{"formula": "dried amorphous SiO2 surface with strained, exposed Si and a free OH density of 1.4 nm⁻²", "case": "C atom (bonded to H, C and N; one of 2 alike) of intact adsorbed imidazole, adsorption density 0.69 nm⁻²", "xc": "r²SCAN on r²SCAN+rVV10 geometries", "remark": "one small patch, and a learned potential made the glass; the surface is metastable, as it has a lower form", "ground-state Bader charge of C [e]": 0.48, "Bader charge of C with the core hole (hole charge included) [e]": -0.76, "screening electrons gained by the adsorbate with the core hole (Bader count, which overstates charge transfer)": 0.10, "initial-state C 1s CLS range over like atoms (max − min) [eV]": 0.29}